Calculated properties

| formula | case | functional | remark | result |
|---|---|---|---|---|
| a free-standing (001) film of 8 cation layers cut from monoclinic (P21/c) Hf0.5Zr0.5O2 | Hf and Zr in alternate planes, bare | r2SCAN+rVV10 | this method missed its lab check | relative change in interlayer spacing from the bulk value for cation layers 7 and 8 (layer 1 at the face with the higher vacuum level) 1.5 % |
| Pca2_1 HfO2 (011) slab in vacuum (8 cation layers) | polar axis c, with 1 × (O replaced by N on the positive face and O replaced by F on the negative face) per 37 Å² cell | r2SCAN+rVV10 | not checked against measurements | interlayer relaxation between cation layers 7 and 8 relative to the bulk (numbered from the positive polar surface) -9.7 % |
| free-standing (100) slab of tetragonal (P42/nmc) ZrO2 with 8 cation layers | indexed on a 3.6 × 3.6 × 5.2 Å cell, 1×2 cell, bare | r2SCAN+rVV10 | this method missed its lab check; it may have no barrier to the lower form; only metastable | relative change in interlayer spacing from the bulk value for cation layers 7 and 8 (layer 1 at the face with the higher vacuum level) -23.7 % |